First-principles data

## IrSi (space group P213)
revPBE results
remark: doubtful: it includes the strain energy of another functional's geometry
enthalpy of formation: -0.5 eV atom⁻¹
measured: IrSi (Pnma): formation enthalpy -134 kJ/mol (298 K)

## LiLaPCl (space group R3m)
MACE-MPA-0 (machine-learned potential) results
remark: doubtful: it includes the strain energy of another functional's geometry
enthalpy of formation: -1.5 eV atom⁻¹

## ordered Sr₂AsCl₀.₂Br₀.₈ (space group R3̄m)
DFT-PBEsol results
enthalpy of formation: -1.7 eV atom⁻¹

## Ge₇SeTe₆ (space group R3)
DFT-r2SCAN results
enthalpy of formation: 0.0 eV atom⁻¹

## Sr₂PbTiO₆ (space group I4/m)
SevenNet-l3i5 (machine-learned potential) results
enthalpy of formation: -2.4 eV atom⁻¹

## AuGaSTe (space group Pm)
PET-OMat-S (machine-learned potential) results
enthalpy of formation: -0.1 eV atom⁻¹

## MgGeO3 (space group P4mm)
MACE-MPA-0+D3(BJ) (machine-learned potential) results
enthalpy of formation: -2.1 eV atom⁻¹
measured: MgGeO3 (phase not stated): formation enthalpy -1208.3 kJ/mol (298 K)

## Mg₂HgO₃ (space group Immm)
DFT-PBEsol results
remark: doubtful: it includes the strain energy of another functional's geometry
enthalpy of formation: -2.0 eV atom⁻¹

## Ni₃Ag₃In₂ (space group Pm)
DFT-PBEsol results
enthalpy of formation: 0.0 eV atom⁻¹

## ordered Ba₀.₅Ca₀.₅Hf₀.₅Ti₀.₅O₃ (space group I4̄)
MACE-MPA-0 (machine-learned potential) results
enthalpy of formation: -3.4 eV atom⁻¹

## BaIr2B2 (space group I4/mmm)
DFT-PBEsol results
remark: doubtful: it includes the strain energy of another functional's geometry
enthalpy of formation: -0.5 eV atom⁻¹

## AlVO₄ (space group P4̄2₁m)
DFT-r2SCAN results
remark: doubtful: it includes the strain energy of another functional's geometry
enthalpy of formation: -2.7 eV atom⁻¹